Computed values

Cu₃EuO₈Pb₂Sr₂ (P4/mmm, tetragonal), (001) face, terminated by a half-occupied layer of Cu, with PbO beneath
functional: DFT (r2SCAN)
work function: 4.11 eV

Al₂GaIr₂NiZr₃ (Amm2, orthorhombic), (010) face, Ir-terminated, with Zr beneath
functional: DFT (r2SCAN)
work function: 4.03 eV